{"compound": "hydroxylated (0001) surface of α-Al2O3 with a bridging OH density of 15.3 nm⁻²", "system": "surface O atom (bonded to H and 2 Al, and to Al of the adsorbate; donating 2 H bonds to O; 0.1 Å above the adsorbate-free surface's top heavy atom) beside the adsorbed product of the step O-AlMe2* + O3 → O-AlMe(OOOMe)* (earlier: AlMe3 monomer binds at O-H and loses Me as CH4), adsorbed at a surface density of 0.73 × 10¹⁴ per cm²", "method": "r²SCAN+rVV10", "remark": "the product may have lower forms", "bond length O-H [Å]": 0.99, "shortest bond length O-Al [Å]": 1.86, "longest bond length O-Al [Å]": 2.19, "bond length O-Al (to the adsorbate) [Å]": 1.90, "shortest hydrogen-bond length from H to its acceptor (donated to O) [Å]": 1.96}
{"compound": "pristine Co(0001)", "system": "O atom (bonded to H and C, and to Co of the surface) of intact adsorbed MeOH, adsorbed at a surface density of 1.19 × 10¹⁴ per cm²", "method": "r²SCAN+rVV10", "bond length O-H [Å]": 0.97, "bond length O-C [Å]": 1.44, "bond length O-Co (to the surface) [Å]": 2.13, "height above the adsorbate-free surface's top heavy atom [Å]": 2.3}
{"compound": "surface-hydroxylated m-ZrO2(-111) (4.5 OH_br/nm²)", "system": "surface O atom (bonded to H and Zr; accepting an H bond from O; 0.3 Å above the adsorbate-free surface's top heavy atom) beside intact adsorbed SiMe2(NMe2)2, adsorbed at a surface density of 0.75 × 10¹⁴ per cm²", "method": "r²SCAN+rVV10", "remark": "a bond of the surface opens", "bond length O-H [Å]": 0.96, "bond length O-Zr [Å]": 2.08, "hydrogen-bond length from H to its acceptor (accepted from O) [Å]": 1.92}
{"compound": "α-cristobalite SiO2(101) surface with 4.9 single silanol groups per nm²", "system": "O atom (in a molecule with no bond to the surface; bonded to H and C; donating an H bond to O) of intact adsorbed HCOOH, adsorbed at a surface density of 0.61 × 10¹⁴ per cm²", "method": "r²SCAN+rVV10", "bond length O-H [Å]": 1.00, "bond length O-C [Å]": 1.30, "hydrogen-bond length from H to its acceptor (donated to O) [Å]": 1.63, "height above the adsorbate-free surface's top heavy atom [Å]": 1.6}
{"compound": "amorphous Ta2O5 with 4.7 OH per nm²", "system": "surface O atom (bonded to H and Ta, and to Ti of the adsorbate; 1.0 Å below the adsorbate-free surface's top heavy atom) beside the adsorbed product of the step O-H* + Ti(NMe2)4 → O-Ti(NMe2)3* + HNMe2, coverage 0.79 per nm²", "method": "r²SCAN+rVV10", "remark": "one small patch, and a learned potential made the glass; the surface is metastable, as it has a lower form; the product may have lower forms", "bond length O-H [Å]": 0.97, "bond length O-Ta [Å]": 2.06, "bond length O-Ti (to the adsorbate) [Å]": 2.12}
{"compound": "clean amorphous InGaZnO4 surface", "system": "O atom (bonded to H and C, and to Ga of the surface; donating an H bond to O) of intact adsorbed hexafluoroacetylacetone (enol), adsorbed at a surface density of 0.86 × 10¹⁴ per cm²", "method": "r²SCAN+rVV10", "remark": "one small patch, and a learned potential made the glass; at best metastable, as a reacted form is lower; a bond of the surface opens", "bond length O-H [Å]": 1.08, "bond length O-C [Å]": 1.50, "bond length O-Ga (to the surface) [Å]": 1.90, "hydrogen-bond length from H to its acceptor (donated to O) [Å]": 1.39, "height above the adsorbate-free surface's top heavy atom [Å]": -0.1}
{"compound": "(10-10) surface of AlN with one OH group bound to each outermost aluminum atom and one hydrogen atom to each outermost nitrogen atom", "system": "surface O atom (bonded to H and Al, and to Hf of the adsorbate; donating an H bond to O; level with the adsorbate-free surface's top heavy atom; one of 2 alike) beside intact adsorbed HfCl4, adsorbed at a surface density of 1.08 × 10¹⁴ per cm²", "method": "r²SCAN+rVV10", "remark": "the surface is metastable, as it has a lower form", "bond length O-H [Å]": 0.98, "bond length O-Al [Å]": 1.77, "bond length O-Hf (to the adsorbate) [Å]": 2.23, "hydrogen-bond length from H to its acceptor (donated to O) [Å]": 1.93}
{"compound": "hydroxylated monoclinic HfO2(-111) surface (2.3 terminal OH/nm², 2.3 bridging OH/nm²)", "system": "O atom (bonded to H and P; donating an H bond to O; O-P 1.56 Å) of intact adsorbed BuPO3H2, adsorbed at a surface density of 0.76 × 10¹⁴ per cm²", "method": "r²SCAN+rVV10", "remark": "at best metastable, as a reacted form is lower", "bond length O-H [Å]": 1.01, "hydrogen-bond length from H to its acceptor (donated to O) [Å]": 1.63, "height above the adsorbate-free surface's top heavy atom [Å]": 1.6}
{"compound": "TiN(111), with a full layer of O in the places of the next N, and H on one O in three", "system": "O atom (in OH; bonded to H, and to Ti of the surface; one of 2 alike) of reacted H2O2 (split into 2 × OH (on Ti)), coverage 1.08 per nm²", "method": "r²SCAN+rVV10", "remark": "an idealized termination; other products may be lower", "bond length O-H [Å]": 0.96, "bond length O-Ti (to the surface) [Å]": 1.87, "height above the adsorbate-free surface's top heavy atom [Å]": 2.4}
{"compound": "hydroxylated wurtzite ZnO(10-10), with 3.0 terminal OH, 3.0 bridging OH and 3.0 H2O per nm²", "system": "surface O atom (bonded to 2 H and Zn; donating 2 H bonds to O; level with the surface's top heavy atom; one of 4 alike)", "method": "r²SCAN+rVV10", "bond length O-H [Å]": 1.00, "bond length O-Zn [Å]": 2.02, "shortest hydrogen-bond length from H to its acceptor (donated to O) [Å]": 1.68}
{"compound": "Ir(111) surface with a 1/4 ML (2×2) oxygen overlayer in fcc hollow sites", "system": "surface O atom (bonded to H and 2 Ir; donating an H bond to F; 0.4 Å above the adsorbate-free surface's top heavy atom) beside reacted HF (split into F (on Ir) and H (on O)), adsorbed at a surface density of 0.98 × 10¹⁴ per cm²", "method": "r²SCAN+rVV10", "remark": "other products may be lower", "bond length O-H [Å]": 1.00, "bond length O-Ir [Å]": 2.11, "hydrogen-bond length from H to its acceptor (donated to F) [Å]": 1.61}
{"compound": "0.5 ML O(3-fold hollow)/Mo(110)-(2×1)", "system": "O atom (bonded to H and C, and to 2 Mo of the surface) of intact adsorbed BuOH, adsorbed at a surface density of 0.89 × 10¹⁴ per cm²", "method": "r²SCAN+rVV10", "bond length O-H [Å]": 0.97, "bond length O-C [Å]": 1.48, "shortest bond length O-Mo (to the surface) [Å]": 2.36, "longest bond length O-Mo (to the surface) [Å]": 2.47, "height above the adsorbate-free surface's top heavy atom [Å]": 0.9}
{"compound": "bare Si(100), with buckled dimers (p(2×2))", "system": "O atom (bonded to H and C) of intact adsorbed EtCOOH, coverage 0.85 per nm²", "method": "r²SCAN+rVV10", "bond length O-H [Å]": 0.97, "bond length O-C [Å]": 1.39, "height above the adsorbate-free surface's top heavy atom [Å]": 2.1}
{"compound": "pristine Al(111)", "system": "O atom (bonded to H and C, and to Al of the surface; donating an H bond to O) of intact adsorbed acetylacetone (enol), adsorbed at a surface density of 0.91 × 10¹⁴ per cm²", "method": "r²SCAN+rVV10", "bond length O-H [Å]": 0.99, "bond length O-C [Å]": 1.54, "bond length O-Al (to the surface) [Å]": 1.95, "hydrogen-bond length from H to its acceptor (donated to O) [Å]": 1.80, "height above the adsorbate-free surface's top heavy atom [Å]": 2.1}
{"compound": "bare W(110)", "system": "O atom (bonded to H and C, and to W of the surface) of intact adsorbed HCOOH, coverage 0.88 per nm²", "method": "r²SCAN+rVV10", "bond length O-H [Å]": 0.97, "bond length O-C [Å]": 1.46, "bond length O-W (to the surface) [Å]": 2.22, "height above the adsorbate-free surface's top heavy atom [Å]": 2.2}
{"compound": "(100)-oriented Si0.5Ge0.5 with a bare surface (tilted dimers, p(2×2) superstructure)", "system": "O atom (bonded to H and C, and to Si of the surface) of intact adsorbed MeOH, adsorbed at a surface density of 0.82 × 10¹⁴ per cm²", "method": "r²SCAN+rVV10", "remark": "one random arrangement of the alloy", "bond length O-H [Å]": 0.98, "bond length O-C [Å]": 1.47, "bond length O-Si (to the surface) [Å]": 1.91, "height above the adsorbate-free surface's top heavy atom [Å]": 1.1}